crystal; symmetry; system; functional; remark; substitution energy E_sub [eV]
Y2ZnO4; C2/m; point defect Bi_Y (site 2 of 2), 1/8 substitution; HSE06 hybrid DFT; -; 7.07
Ga3Al5N7P; P3m1; point defect Si_Al (site 2 of 5), 1/15 substitution; r2SCAN meta-GGA; doubtful: it includes the strain energy of another functional's geometry; 2.95
Sb4Te3; R-3m; point defect S_Te (3-fold site), 1/12 substitution; rSCAN; doubtful: it includes the strain energy of another functional's geometry; -0.02
Ni3AuInBi; P3m1; Hg substituting for In, 1 in 6; DFT (PBEsol); -; 0.52
zinc-blende SiGe; F-43m; H substituting for Ge, 1 in 27; DFT-LDA; doubtful: it includes the strain energy of another functional's geometry; 2.43
K2MgH4Cr2O10; P-1; vanadium-for-Cr substitution, 1/6 substitution; r²SCAN+rVV10; doubtful: it includes the strain energy of another functional's geometry; 0.10
GeS2; I-42d; point defect W_Ge, 1/10 substitution; r2SCAN meta-GGA; doubtful; 0.78
1T-HfTe2; P-3m1; Sn substituting for Hf, 1 in 9; TM; doubtful: it includes the strain energy of another functional's geometry; 2.43